crystal; case; theory; remark; total spin population on the O atoms [electrons]; total spin population on the Si atoms [electrons]; total spin population on the Y atoms [electrons]
bixbyite Y2O3; substitutional Si on the Y site, charge state 0, total spin 1/2, Y site with CN = 6 (avg. Y–O 2.28 Å), point group ≈ C1; hybrid DFT (HSE06); this charge is never the stable one; 0.38; 0.01; 0.62